Calculations on an O atom (neighbours Ga at 1.76 Å (which has 4 O), Ga at 1.79 Å (4 O)) in low-density amorphous structure of InGaZnO4 at 5.53 grams per cubic centimetre (defect-free, quenched sample 5) with LAK ΔSCF on r²SCAN geometries (remark: not checked against measurements; a learned potential made the glass) yield an O 1s chemical shift in binding energy, referenced to the average of all O sites in the defect-free film of -0.66 eV.